First-principles data

Calculations on CuPt-ordered Ga2PAs (space group R3m) (-0.75% biaxial strain in the (11-20) plane) with PET-OMat-S (machine-learned potential) yield a wavenumber of the lowest-lying optical phonon at the Brillouin zone centre (negative if imaginary) of 62.16 1/cm.
With PET-OMat-S (machine-learned potential), we obtain for In<sub>4</sub>PAs<sub>3</sub> (space group Pmm2) (+1.2% biaxial strain in the (001) plane) a wavenumber of the lowest-lying optical phonon at the Brillouin zone centre (negative if imaginary) of 51.23 1/cm.
With GGA-PBEsol, we obtain for WZ InP a wavenumber of the lowest-lying optical phonon at the Brillouin zone centre (negative if imaginary) of 50.16 1/cm.
With GGA-PBEsol, we obtain for NaLi<sub>5</sub>As<sub>2</sub> (space group P3m1) a wavenumber of the lowest-lying optical phonon at the Brillouin zone centre (negative if imaginary) of 74.46 1/cm.